formula	case	method	remark	result
single-layer SnS-type Sn<sub>2</sub>SSe with upper Sn/S and lower Sn/Se atoms	second-lowest form kept from a search in a 2×2 cell, on the polar form's lattice, space group P1	r²SCAN+rVV10	not checked against measurements; only roughly relaxed, and may have returned to the polar or another known form	total energy with respect to the polar structure 27.00 meV per 4-atom cell; size of the electrostatic potential jump across it 0.01 V; thickness between the outermost atomic planes 2.94 Å
an SnS-type monolayer of SnSiSSe (Si and Se above, Sn and S below)	in a form with no polar shift, on its own relaxed lattice	r²SCAN+rVV10	not checked against measurements; the gap closes away from the polar form, so it's sensitive to the k-mesh	total energy with respect to the polar structure 178.56 meV per 4-atom cell
monolayer of SnS-type PbSnTe<sub>2</sub> whose upper sublayer holds Sn and Te and whose lower sublayer holds Pb and Te	undisplaced configuration, lattice relaxed independently	DFT-LDA	not checked against measurements; it has no polar well	total energy with respect to the polar structure 0.01 meV per 4-atom cell
2D SnS (monolayer, SnS prototype)	at +4% strain along the armchair axis with the other axis held, in a form that is relaxed from a start with the two planes slid opposite ways, and the metals close together between the chalcogens, on the polar form's lattice	DFT-LDA	not checked against measurements	total energy with respect to the polar structure 372.32 meV per 4-atom cell
single-layer SnS-type Pb<sub>2</sub>SeTe with upper Pb/Se and lower Pb/Te atoms	with the ferroelectric distortion removed, ferroelectric-phase lattice kept	DFT (r2SCAN)	not checked against measurements	total energy with respect to the polar structure 22.18 meV per 4-atom cell
single-layer SnS-type Pb<sub>2</sub>STe with upper Pb/S and lower Pb/Te atoms	undisplaced configuration, lattice relaxed independently	r²SCAN+rVV10	not checked against measurements	total energy with respect to the polar structure 53.53 meV per 4-atom cell
monolayer SiSe (SnS type)	in a form with the cell's two metals shifted opposite ways, on the polar form's lattice	DFT (r2SCAN)	not checked against measurements; the gap closes away from the polar form, so it's sensitive to the k-mesh; the gap closes, so it's sensitive to the k-mesh	total energy with respect to the polar structure 319.15 meV per 4-atom cell
monolayer SiS (SnS type)	in a form with the cell's two metals shifted opposite ways, on the polar form's lattice	r²SCAN+rVV10	not checked against measurements; the gap closes away from the polar form, so it's sensitive to the k-mesh; the gap closes, so it's sensitive to the k-mesh	total energy with respect to the polar structure 357.81 meV per 4-atom cell